## rhombohedral CeK4Te8Y3 (R-3m)
r²SCAN+rVV10 results
Te 5s orbital occupancy per atom: 1.7
occupied Te 5s band centre relative to the VBM: -10.71 eV
Te 5p orbital occupancy per atom: 4.8
occupied Te 5p band centre relative to the VBM: -2.29 eV